According to r2SCAN+SOC, the point defect Va_Ag^0 (7-fold site) in Sr7Pd2Ag2 [Imm2] (33-atom simulation cell, with respect to the elemental phases) (remark: doubtful: it includes the strain energy of another functional's geometry) has a formation enthalpy of 0.5 eV.
According to SevenNet-0+D3(BJ) (machine-learned potential), the point defect Va_O^0 (site 1 of 4) in Mg7ZnO8 [P4/mmm] (32-atom simulation cell, with respect to the elemental phases) has a formation enthalpy of 6.7 eV.
At the optB88-vdW level, the point defect Va_Ti^0 in TiAl2 [P63/mmc] (36-atom supercell, Ti-rich conditions) (remark: doubtful: it includes the strain energy of another functional's geometry) shows a formation enthalpy of 2.6 eV.
According to r2SCAN meta-GGA, the point defect N_i^0 in PdAu3Al [C2/m] (30-atom simulation cell, with respect to the elemental phases) has a formation enthalpy of 1.6 eV.
At the r2SCAN meta-GGA level, the point defect Va_Hf^0 (site 1 of 2) in Hf3Ta2C5 [C2/m] (30-atom simulation cell, with respect to the elemental phases) shows a formation enthalpy of 6.4 eV.
At the r2SCAN meta-GGA level, a neutral Mg vacancy (11-fold site) in BaMg6Ag4 [P-6m2] (33-atom cell, from the pure elements) shows a formation enthalpy of 1.3 eV.
According to HSE06 hybrid DFT, the point defect Cu_Ir^0 in La2Ir2Cu [C2/m] (30-atom simulation cell, with respect to the elemental phases) (remark: doubtful: it includes the strain energy of another functional's geometry) has a formation enthalpy of 1.0 eV.
At the HSE06 hybrid DFT level, the point defect Va_Ca^0 (3-fold site) in Ca5SbP2 [I4/mcm] (32-atom simulation cell, with respect to the elemental phases) (remark: doubtful: it includes the strain energy of another functional's geometry) shows a formation enthalpy of 1.9 eV.